Simulation summary

crystal & space group & case & theory & remark & result \\
\hline
FeB4 & P63/mmc & - & DFT-PBEsol & - & density of states within about 0.2 eV of the Fermi energy 0.352 states/eV per atom; electron spin polarization in an energy window around E_F 0.08 %; maximum site-projected spin moment 0.442 μB \\
CuNiMg₂ (110) surface & No. 225 & 4.3 Å thin film & DFT-PBEsol & - & density of states within about 0.2 eV of the Fermi energy 0.573 states/eV per atom \\
GaCuPt₄ & No. 12 & - & vdW-DF2 & - & density of states within about 0.2 eV of the Fermi energy 0.463 states/eV per atom \\
Ni₆Sc₂Si (110) surface & No. 12 & 8.6 Å thin film & r²SCAN+rVV10 & - & density of states within about 0.2 eV of the Fermi energy 0.675 states/eV per atom \\
Cd₂Sr (110) surface & No. 74 & 6.4 Å thin film & SOGGA & - & density of states within about 0.2 eV of the Fermi energy 0.698 states/eV per atom \\
Ta2Ti3C5 & Immm & - & DFT-PBEsol & - & density of states within about 0.2 eV of the Fermi energy 0.280 states/eV per atom; G_H 218.9 GPa; E_VRH 528.0 GPa; isotropic Poisson ratio (VRH) 0.206; longitudinal wave velocity of the polycrystalline aggregate 8.070 km s⁻¹; polycrystalline transverse sound velocity 4.911 km s⁻¹ \\
LiBa2RuO6 & Fm-3m & - & optB88-vdW & - & density of states within about 0.2 eV of the Fermi energy 0.531 states/eV per atom; electron spin polarization in an energy window around E_F 16.35 %; maximum site-projected spin moment 0.174 μB \\
GaAgPtMg (110) surface & No. 216 & 6.7 Å thin film & DFT-PBEsol & doubtful & density of states within about 0.2 eV of the Fermi energy 0.342 states/eV per atom \\